wurtzite GaN (11-20) slab model (space group P63mc, 10 cation layers, no substrate), with 1 adsorbed H2O per face in a 29 Å² surface unit cell by r2SCAN+rVV10 (remark: not checked against measurements) -> surface stress fxx (x along the 5.19 Å cell edge, tensile > 0) -0.30 N/m, tension-positive surface stress at right angles to the cell's 5.19 Å side -0.27 N/m, shear surface stress abs(f12) (axis 1 along the 5.19 Å lattice vector) 0.00 N/m